Calculated properties

At the binary-encounter-Bethe (BEB) theory on Hartree-Fock orbitals with an ωB97M-V threshold level, gaseous BiCl2 (name: bismuth dichloride) (remark: this method missed its lab check) shows a peak total electron-impact ionization cross section of 10.9 Å².

According to binary-encounter-Bethe (BEB) theory on G0W0 levels//ωB97X-D3(BJ), gaseous SnHI3 (name: hydridotriiodotin) (remark: this method missed its lab check) has a peak total electron-impact ionization cross section of 21.0 Å².

At the binary-encounter-Bethe (BEB) theory on G0W0 levels//ωB97X-D3(BJ) level, gaseous HOCO (name: hydroxyformyl radical) (remark: this method missed its lab check) shows a peak total electron-impact ionization cross section of 4.95 Å².

According to binary-encounter-Bethe (BEB) theory on Hartree-Fock orbitals with an ωB97M-V threshold, gaseous Se(SiMe3)Cl (name: chloro(trimethylsilyl)selenium) (remark: this method missed its lab check) has a peak total electron-impact ionization cross section of 18.9 Å².

According to binary-encounter-Bethe (BEB) theory on G0W0 levels//ωB97X-D3(BJ), gaseous AlH2(OH2) (name: aquadihydridoaluminium) (remark: this method missed its lab check) has a peak total electron-impact ionization cross section of 7.30 Å².

According to binary-encounter-Bethe (BEB) theory on G0W0 levels//ωB97X-D3(BJ), gaseous Ge(dmamp) (name: (1-dimethylamino-2-methyl-2-propoxo)germanium) (remark: this method missed its lab check) has a peak total electron-impact ionization cross section of 25.7 Å².

At the binary-encounter-Bethe (BEB) theory on Hartree-Fock orbitals with an ωB97M-V threshold level, gaseous Al(CH2tBu)Cl2 (name: dichloro(neopentyl)aluminium) (remark: this method missed its lab check) shows a peak total electron-impact ionization cross section of 21.4 Å².

According to binary-encounter-Bethe (BEB) theory on G0W0 levels//ωB97X-D3(BJ), gaseous P(OH)3 (name: trihydroxyphosphine) (remark: this method missed its lab check) has a peak total electron-impact ionization cross section of 9.01 Å².

At the binary-encounter-Bethe (BEB) theory on Hartree-Fock orbitals with an ωB97M-V threshold level, gaseous YCl3(NMe3) (name: trichloro(trimethylamine)yttrium) (remark: not checked against measurements) shows a peak total electron-impact ionization cross section of 22.6 Å² and an electron energy at the peak of the ionization cross section of 74 eV.

According to binary-encounter-Bethe (BEB) theory on Hartree-Fock orbitals with an ωB97M-V threshold, gaseous CCl2I2 (name: dichlorodiiodomethane) (remark: this method missed its lab check) has a peak total electron-impact ionization cross section of 17.6 Å².

At the binary-encounter-Bethe (BEB) theory on Hartree-Fock orbitals with an ωB97M-V threshold level, gaseous InMe2 (name: dimethylindium) (remark: this method missed its lab check) shows a peak total electron-impact ionization cross section of 10.7 Å².

At the binary-encounter-Bethe (BEB) theory on G0W0 levels//ωB97X-D3(BJ) level, gaseous Sc(vinyl)3 (name: trivinylscandium) (remark: not checked against measurements) shows a peak total electron-impact ionization cross section of 20.2 Å² and an electron energy at the peak of the ionization cross section of 70 eV.